First-principles data

nitratine (NaNO3) in R-3c / r²SCAN / static k value 5.3 [measured: static permittivity 5.2 (293 K)]
BiMgO3 in R3, holes / HSE06 + SOC / thermoelectric power (TEP) at room temperature with doping of 1e+18 per cubic centimetre 694 uV/K / thermoelectric power (TEP) at room temperature with doping of 1e+19 per cubic centimetre 496 uV/K / thermoelectric power (TEP) at room temperature with doping of 1e+20 per cubic centimetre 297 uV/K / thermoelectric power (TEP) at room temperature with doping of 1e+21 per cubic centimetre 105 uV/K